| Compound | Case | Method | Bond length from Ge to the ligand's alcohol O [Å] | Shortest Ge–ligand bond distance among the carboxyl O donors [Å] | Longest bond distance between Ge and a carboxyl O of the ligand [Å] | Bond length R(Ge–OH) [Å] | Ge–OH2 bond length [Å] |
|---|---|---|---|---|---|---|---|
| aqueous [Ge(C6H5O7)(OH)2(H2O)]⁻ ion | octahedral, singlet, ligand bound by 1 alcohol O and 2 carboxyl O, protonated at carboxyl O; ligand, in any protonation state: citrate | B3LYP-D4/C-PCM with no outer waters | 1.880 | 1.934 | 1.970 | 1.820 | 2.144 |